| Formula | Symmetry | Functional | Energy of formation [eV per atom] |
|---|---|---|---|
| GdAu3O6 | P-3 | HSE06 | -0.94 |